Rh5In6(001) (Immm), slab thickness = 13.6 Å by r2SCAN+SOC -> electron work function 4.5 eV
VRh2Pt(100) (Ama2), slab thickness = 4.3 Å by HISS -> electron work function 5.2 eV
Au2AgZn4(0001) (R-3m), slab thickness = 13.8 Å by HSE06 (remark: doubtful) -> electron work function 4.1 eV
Sr4In2Ga(10-11) (R-3m), slab thickness = 14.3 Å by BEEF-vdW -> electron work function 3.0 eV
CaYRh2(110) (P4/mmm), slab thickness = 4.8 Å by HSE03 -> electron work function 3.1 eV
NiSe (R-3m), two-dimensional structure, 4L by HSE06+D3(BJ) -> electron work function 5.0 eV
MgNiSn2 (Cmmm), (100) surface, 4.6 Å film by r2SCAN+rVV10 -> electron work function 4.2 eV
Y3Sb2Se(11-20) (P-3m1), slab thickness = 6.4 Å by HSE06 -> electron work function 3.5 eV